Computed values

DFT-PBEsol run on ScCoBN (space group P4/nmm), neutral vacancy on the N sublattice, 32-atom cell finished: DOS within ~0.4 eV of E_F = 0.421 states/eV per atom
DFT-r2SCAN run on Pt2NiCu3, (001) film, about 11 Å thick (on the ordered crystal's own axes), with Fe for the outermost Cu finished: E_vac − E_F = 5.10 eV
DFT-r2SCAN run on NiCo3B2 (space group Fmm2) finished: lattice parameter a = 4.217 Å, lattice constant b = 6.970 Å, c = 7.037 Å, theoretical density = 8.258 g/cm^3, average distance from each atom to its closest neighbor = 2.115 Å, mean bond length at the Ni site for 15-fold coordination = 2.454 Å
rMS-RPBEl run on Pd2InAl, (110) film, about 9 Å thick finished: E_vac − E_F = 4.50 eV
SevenNet-0 (machine-learned potential) run on Nb2NiAs (space group P21/m) (remark: without LO-TO splitting) finished: top zone-centre optical mode = 213 1/cm
HISS run on Rb2CaBr4 (space group C2/m), (110) surface, 8.2 Å film finished: electron affinity = 1.88 eV
DFT-r2SCAN run on ordered AlP0.8Sb0.2 (space group Imm2) finished: polycrystalline shear wave velocity = 4.064 km s⁻¹, Debye temperature from elastic constants = 479.5 K
MN15-L run on ZnPbS2 (space group P4/mmm) finished: DOS within ~0.4 eV of E_F = 0.154 states/eV per atom
DFT-r2SCAN run on In6NP5 (space group P3m1), Si substituting for N, 1 in 4 finished: substitution energy = -0.05 eV
DFT-PBEsol run on RbAgZnSe2 (space group C2/m), Ni-on-Ag substitution, 1 in 6 finished: calculated largest energy gap near the Fermi level = 0.989 eV, calculated energy gap between occupied and unoccupied states = 0.017 eV
HISS run on SrMgZn2Ge2 (space group P-3m1), neutral Ge interstitial, 24-atom cell finished: DOS within ~0.4 eV of E_F = 0.203 states/eV per atom
DFT-PBEsol run on Ag8Ge (space group C2/m) finished: atomic volume = 16.7 Å^3/atom